Computed values

Crystal	Space group	System	Theory	Result	experimental value
barium strontium titanium oxide BaSr2Ti3O9	P-3m1	+2.25% biaxial strain in the (0001) plane	SevenNet-l3i5 (machine-learned potential)	E(ε) − E(0) 12.95 meV/atom; average in-plane stress (tensile positive) 7.160 GPa	-
LaYLuScO6	R3	-	GGA-PBE	volume 16.2 Å^3/atom	-
gallium vanadium oxide GaVO4	Cmmm	-	revTPSS	computed VBM–CBM gap 0.54 eV	-
Cs2SiSe3	C2/m	-	PBE+D3(BJ)	average electron effective mass 1.20 mₑ	-
C	R-3m	started as R-3m (form 2)	rVV10	density 2.195 g/cm³; mean nearest-neighbour (NN) spacing 1.426 Å; lattice parameter along the a axis 2.470 Å; c-axis lattice parameter 20.63 Å; smallest separation between any carbon atom and another atom 1.426 Å	C (graphite, P63/mmc): density 2.22 g/cm³ (theoretical density)
ordered AlAs0.5Sb0.5	R3m	-	PBE0	computed lowest direct bandgap 1.753 eV	-
strontium zirconium ruthenium oxide Sr2ZrRuO6	C2/m	+3% uniaxial strain along [100]	GGA-PBEsol	total magnetic moment per atom 0.20 Bohr magnetons per atom	-
WC-type MoP	-	+3.6% biaxial strain in the (0001) plane	r²SCAN	electronic density of states near the Fermi level (within about 0.2 eV) 0.489 states/eV per atom; Fermi velocity averaged over the Fermi surface 5.222 10⁵ m/s; E(ε) − E(0) 43.11 meV/atom; average in-plane stress (tensile positive) 12.67 GPa	-
Ga3Li intermetallic	Pm-3m	-2.4% biaxial strain in the (111) plane	GGA-PBE	volume 16.6 Å^3/atom	-
Ta2Cr2CN3	C2/m	-	GGA-PBE	electronic density of states near the Fermi level (within about 0.2 eV) 0.373 states/eV per atom	-
anatase HfO2	-	-	PBEsol0	computed VBM–CBM gap 6.81 eV	HfO2 (phase not stated): band gap 5.8 eV
hafnium niobium oxide HfNb3O8	C2/m	-	r²SCAN	density 6.753 g/cm³; mean nearest-neighbour (NN) spacing 2.039 Å; lattice parameter along the a axis 9.744 Å; b-axis length 6.095 Å; c-axis lattice parameter 4.846 Å; angle β between the conventional lattice vectors a and c 90.78 degrees	-